First-principles data

With PBEsol on r2SCAN geometries, we obtain for Zn solute in cubic RuSi (Pm3̄m) (rich limits set by the pure elements or spontaneous vacancies, ignoring other compounds) (remark: the same calculation in r2SCAN missed its lab check; may not be converged with the cell's size; this route is in doubt) an equilibrium activation energy for diffusion by the Si vacancy mechanism, relative to its most stable site (Ru-rich limit) of 2.21 eV and a Q (V_Si mechanism, equilibrium, Si-rich, from the most stable site) of 3.13 eV.
With ωB97X-D3(BJ), we obtain for the gas-phase ligand exchange InF3 + SiH2Cl2 → InHF2 + SiHCl2F an entropy change of the reaction at 298 K and 1 bar of 7.4 J/(mol K) and a change in zero-point energy on reaction of -2.3 kJ mol⁻¹.
With r2SCAN-D4/SMD//B3LYP-D4, we obtain for the rupture of the Si–Cl bond of the post-halogen-etch silicon model cluster Si(SiH₃)₃–Cl by H₃PO₄(aq) (3 further explicit waters, etchant at 1 mol/L, associative path) (remark: this method missed its lab check; the change with temperature is unreliable; rough, as its top isn't a saddle) a log₁₀(k_TST/s⁻¹) per bond (80 °C, [etchant] = 1 M) of 3.9 and a log₁₀(k_TST/s⁻¹) per bond (160 °C, [etchant] = 1 M) of 3.5.
With r2SCAN+rVV10, we obtain for the reaction I* + H* → HI(g) (recombinative desorption) at two bonded surface atoms (Si-I and Ge-H) on otherwise H-covered Si(110) (1.25 nm² cell) (remark: the saddle may be that of another motion) a saddle-point distance R(I···H) of the bond formed in the reaction of 1.68 Å, a TS bond length of the scissile Ge-H bond of 2.21 Å and a TS bond length of the scissile Si-I bond of 4.19 Å.
Calculations on an O atom (neighbours Ga at 1.86 Å (which has 4 O), Ga at 1.95 Å (5 O), In at 2.13 Å (4 O); 3.25 Å from the defect) at an O vacancy holding one H (charge 0; as H on metal; the missing O was bonded to 2 In and 2 Ga; nearest metals Ga at 2.0 Å, Ga at 2.0 Å, In at 2.5 Å, In at 2.5 Å and In at 3.5 Å) in amorphous In-Ga-Zn oxide (In:Ga:Zn = 2:3:1) with r2SCAN (remark: a learned potential made the glass; this form is never the stable one in HSE06) yield a s-projected atomic spin population (PAW sphere) of 0.006 electrons and an on-site p spin magnetisation within the PAW radius of 0.046 electrons.
With ωB97M-V//ωB97X-D3(BJ), we obtain for the gas-phase ligand-exchange reaction MoHCl₃ + SiH₄ → MoH₂Cl₂ + SiH₃Cl (remark: not checked against measurements) an enthalpy change from reactants to products at 298 K of 49.8 kJ mol⁻¹, a Gibbs free energy of reaction at 100 °C and 1 bar of 41.8 kJ mol⁻¹, a Gibbs free energy of reaction at 200 °C and 1 bar of 39.2 kJ mol⁻¹, a Gibbs free energy of reaction at 300 °C and 1 bar of 36.5 kJ mol⁻¹ and a Gibbs free energy of reaction at 400 °C and 1 bar of 33.7 kJ mol⁻¹.
With r2SCAN, we obtain for a carbon dopant on an oxygen site (C_O) in o-HfO₂ (Pca2₁) (on the O site with 4 Hf neighbours at a mean 2.18 Å, net spin 0 μB at charge +4 and 1 μB at charge +3, in a metastable form at charge +3) (remark: it has rearranged away from the named sites; such barriers missed their lab check, and real ones can be far lower) a classical activation energy for hole capture at charge +3, from the CC diagram of 1.46 eV.
With HISS + transition-state theory with a kT/h prefactor, we obtain for a regular O atom near the interface of Al2O3 on As-terminated In0.5Ga0.5As(001) (1.5 Å into the amorphous Al2O3 from interface 1, the upper As-terminated (001) face of In0.5Ga0.5As against Al2O3, total charge +1, reaction: H in a bond of the channel → H on the interface's O) (remark: one path at one site in one model; an end point may not be fully relaxed; more than one step, with one saddle converged; not checked against measurements) a log10 of the backward rate constant in s⁻¹, including ZPE correction, at 125 °C of 2.6 and a log10 of the backward rate constant in s⁻¹, including ZPE correction, at 400 °C of 7.0.
With rev-vdW-DF2, we obtain for the reaction Si₃H₈* → SiH₃SiHSiH₃* + H* on Si-terminated tetragonal WSi₂(112) precovered with 4.0 N(CH₃)₂ per nm² (1.24 nm² cell) a Si–H distance in the transition state, breaking bond of 1.64 Å, a ν‡ (magnitude of the imaginary frequency, fixed slab) of 266 cm⁻¹, a net adsorbate charge at the transition state from Bader analysis of -0.19 e and a zero-point energy correction to the forward activation energy of -0.05 eV.
Calculations on an O atom (bonded to 2 In and 2 Zn; 3.58 Å from the defect) at interstitial H (charge -1; as a hydroxyl; nearest metals Ga at 2.3 Å, Ga at 2.4 Å, In at 2.8 Å, In at 2.8 Å and Zn at 2.9 Å) in amorphous In-Ga-Zn oxide (In:Ga:Zn = 1:1:2) with r2SCAN (remark: not checked against measurements; a learned potential made the glass; it may ionize in a larger cell; metals trap two of the electrons, and in HSE06 such forms are almost never as stable as charge +1; includes a lasting rearrangement of the glass; without the cell's charged background, about 0.2 eV higher per unit of positive charge; with the core hole its sign may differ) yield an O 1s binding energy shift in the initial-state approximation, relative to the O mean in the pristine film of 0.14 eV and an initial-state contribution to the O 1s binding energy shift, referenced to the same atom with no defect present of -0.21 eV.
Calculations on a fluorine dopant on a tellurium site (F_Te) in zincblende CdTe (F4̄3m) (in its lowest form at each charge) with HSE06 (remark: not checked against measurements) yield a lowest principal elastic dipole moment at charge +1 and EF = Ev (positive sign: defect expands the lattice) of -1.5 eV, an elastic dipole tensor, middle principal component, q = +1, EF at VBM, positive if the defect expands the lattice of 2.7 eV and a most positive principal value of the elastic dipole tensor for charge state +1, Fermi level pinned at the VBM (positive for an expansive defect) of 3.7 eV.
With rev-vdW-DF2//r2SCAN+rVV10, we obtain for the reaction HF(g) → F(surface) + 1/2 H2(g) on originally adsorbate-free Si(111) in the (2×2) adatom/rest-atom reconstruction, with 10.4 F nm⁻² added by adsorption (1.53 nm² cell) (remark: r2SCAN+rVV10 missed its lab check on metals; a rebuilt layer, which a real surface needn't reach) a mean reaction energy between zero coverage and this coverage of -1.73 eV.
With LAK on r2SCAN+rVV10 geometries, we obtain for 2H-MoTe2 (P63/mmc) with Br on 1.56% of the Te sites (4.1×10²⁰ cm⁻³) (bulk layered crystal, periodic array of neutral dopants, at the undoped r2SCAN+rVV10 lattice, site symmetry 3m, no spin-orbit coupling) (remark: the same calculation in HSE06 missed its lab check; another form is close in energy, and other methods may prefer it; the sampled k-points may miss some valleys) an electron optical mass in the jellium-doped pure host at equal carrier density of 0.578 m₀ and an unscreened plasma frequency of the undoped host with the same number of electrons in a jellium background of 0.983 eV.
Calculations on Zn on Rh's site in RhSi (Pnma) (rich limits set by the pure elements or spontaneous vacancies, ignoring other compounds) with RPBE on r2SCAN geometries (remark: not checked against measurements) yield a defect formation energy of dissolved Zn, Rh-rich chemical potentials, bulk Zn reference of 1.98 eV and a defect formation energy of dissolved Zn, Si-rich chemical potentials, bulk Zn reference of 0.40 eV.
With LC-ωPBE-D3(BJ)/SMD//B3LYP-D4, we obtain for Si-N bond breaking in silicon nitride (modeled by the cluster Si(NH₂)(OH)₂-NH₂) by an aqueous etchant of HF plus H₃PO₄ (3 further explicit waters, etchant at 1 mol/L, its parts already together, associative path) (remark: this method missed its lab check) a Gibbs free energy of the reactant complex relative to the separated reactants at 25 °C of -12.2 kJ mol⁻¹, a first transition-state free energy referenced to the reactants at infinite separation (silicon–oxygen bond formation, 25 °C) of -2.5 kJ mol⁻¹, a Gibbs free energy of the first intermediate (adduct) relative to the separated reactants at 25 °C of -82.3 kJ mol⁻¹, a Gibbs free energy of TS2 (Si–F bond formation and 2 H transfers) relative to the separated reactants at 25 °C of -34.9 kJ mol⁻¹, a ΔG of the second intermediate vs. separated reactants (adduct, 25 °C) of -104.8 kJ mol⁻¹ and a free energy of the third transition state (Si-O bond breaking) with respect to the isolated reactants at 25 °C of -44.8 kJ mol⁻¹.
Calculations on the TS of the ligand exchange IrCl(CO)₃(g) + SiH₂Cl₂(g) → IrH(CO)₃(g) + SiHCl₃(g) (singlet path, step 1 of 2) with ωB97X-D3(BJ) yield a Si–Cl distance (bond formed in the reaction) of 3.43 Å and a Mayer bond order of the new Si–Cl bond made by the reaction of 0.04.